Calculated properties

gaseous CuGa2(C5H10O2)2(tBu)4 (C5H10O2 has SMILES CC(C)(C[O-])C[O-]), from the crystal structure (P-1, Z = 3, primitive cell), disordered in reality, modelled as ordered by r2SCAN on an unrelaxed geometry taken from a crystal => energy of the S = 3/2 state relative to the S = 1/2 state 421 kJ/mol